Within mBEEF, SrMg5 [P6/mmm] is found to have a density of electronic states g(E) within roughly 0.2 eV on either side of the Fermi level of 0.494 states/eV per atom.
La$_{2}$Rh$_{3}$Pt [R$\bar{3}$m, rhombohedral] was studied in hybrid DFT (HSE06), where its density of electronic states g(E) within roughly 0.2 eV on either side of the Fermi level equals 0.474 states/eV per atom, its Voigt–Reuss–Hill shear modulus equals 51.89 GPa, its Young's modulus (Voigt–Reuss–Hill average) equals 139.7 GPa, its elastic stiffness coefficient c$_{11}$ equals 230.6 GPa, its elastic stiffness coefficient c$_{12}$ equals 112.1 GPa and its elastic stiffness coefficient c$_{13}$ equals 107.9 GPa.
W$_{2}$NiAl$_{3}$ [R$\bar{3}$m, rhombohedral] (-3% uniaxial strain along [0001]) was studied in DFT-LDA, where its density of electronic states g(E) within roughly 0.2 eV on either side of the Fermi level equals 0.394 states/eV per atom.
CrB-type niobium monoboride (+4.5% biaxial strain in the (010) plane) was studied in r2SCAN+SOC, where its density of electronic states g(E) within roughly 0.2 eV on either side of the Fermi level equals 0.223 states/eV per atom, its mean Fermi speed equals 5.287 10⁵ m/s, its strain energy equals 82.89 meV atom⁻¹ and its average in-plane stress (tensile positive) equals 23.91 GPa.
AlPt$_{2}$In [Cmcm, orthorhombic] (on the lattice of MgPt2In) was studied in DFT-LDA, where its density of electronic states g(E) within roughly 0.2 eV on either side of the Fermi level equals 0.367 states/eV per atom.
Within DFT-LDA, TaPd$_{2}$Al [P4/mmm, tetragonal] (-1% biaxial strain in the (001) plane) is found to have a density of electronic states g(E) within roughly 0.2 eV on either side of the Fermi level of 0.604 states/eV per atom, a mean Fermi speed of 5.054 10⁵ m/s, a strain energy of 2.018 meV atom⁻¹ and an average in-plane stress (tensile positive) of -1.929 GPa.
Within vdW-DF3-opt2, dimagnesium germanide [P4/nmm, tetragonal] is found to have a density of electronic states g(E) within roughly 0.2 eV on either side of the Fermi level of 0.280 states/eV per atom.
Within WC, AuCdCuZn [F$\bar{4}$3m, cubic] is found to have a density of electronic states g(E) within roughly 0.2 eV on either side of the Fermi level of 0.246 states/eV per atom and a mean Fermi speed of 13.78 10⁵ m/s.
Within DFT (r2SCAN), TiRh7 [Fm-3m] (+1% biaxial strain in the (001) plane) is found to have a density of electronic states g(E) within roughly 0.2 eV on either side of the Fermi level of 0.858 states/eV per atom, a strain energy of 3.616 meV atom⁻¹ and an average in-plane stress (tensile positive) of 4.090 GPa.
Ca$_{3}$Ag [P$\bar{6}$m2, hexagonal] (on the lattice of Ca3Mg) was studied in r2SCAN+D3(BJ), where its density of electronic states g(E) within roughly 0.2 eV on either side of the Fermi level equals 0.861 states/eV per atom and its mean Fermi speed equals 4.188 10⁵ m/s.
Within HSEsol, LaZrCo2Pb2 [P-3m1] is found to have a density of electronic states g(E) within roughly 0.2 eV on either side of the Fermi level of 0.504 states/eV per atom.
Within r2SCAN+SOC, Sn3Ge3Si2 [P3m1] is found to have a density of electronic states g(E) within roughly 0.2 eV on either side of the Fermi level of 0.029 states/eV per atom.